compound & system & theory & remark & result \\
\hline
H2O* + Cl* -> HCl* + OH* step on the Al-terminated NiAl(100) slab & - & r2SCAN+rVV10//rev-vdW-DF2 & the same calculation in rev-vdW-DF2 missed its lab check; freeing the products takes more than this barrier; a lower minimum lies just before the saddle; no saddle, and the path may rise further; a reactant or product has no intact minimum & ΔE_max of the proposed path vs. separately adsorbed reactants 0.92 eV \\
bare cubic TaN(100), distorted & Hf atom (bonded to 4 N, and to N of the surface) of intact adsorbed Hf(NMe2)4, coverage 0.65 per nm² & PBEsol ΔSCF on r2SCAN+rVV10 geometries & not checked against measurements; the thin slab distorts; the surface is metastable, as it has a lower form; the slab is probably too thin, so it may be 0.4 eV off; less sure for a transition metal in a compound & ΔBE(Hf 4f7/2) + Φ(adsorbate-free surface), relative to Hf coordinated to 4 N in gaseous Hf(NMe2)4 -0.80 eV \\